- SrRhPtSi (Cmcm): r2SCAN meta-GGA heat of formation -1.07 eV/atom
- YV7O19 (P63mc): DD-r2SCANH with spin-orbit coupling computed band gap 5.96 eV
- Ca4Cd2As2Se3 (P-3m1), neutral Se vacancy defect, selenium-rich environment: r2SCAN+rVV10 formation energy E_f 5.19 eV
- BiSb4(N2)(N3)11 (P1): r2SCAN+rVV10 average volume per atom 15.6 Å³/atom
- Mg38GeO40 (I4/m), elements: metals: HSE06 hybrid DFT energy cost of the most favourable interchange of two atoms of different species 0.74 eV
- Y2Ni2Sn (Immm), (011) face, spin polarisation off: r2SCAN meta-GGA work function 2.96 eV
- Sr3LaRu2Ta2O12 (P-1): r2SCAN meta-GGA average volume per atom 12.7 Å³/atom
- fergusonite LaNbO4 (C2/c): r2SCAN meta-GGA ρ_calc 5.85 g/cc, energy above the lowest-energy combination of other phases -84 meV per atom, cohesion energy 7.05 eV/atom [experimental value: density 5.906 g/cm³ (monoclinic, powder, X-ray density, XRD unit cell)]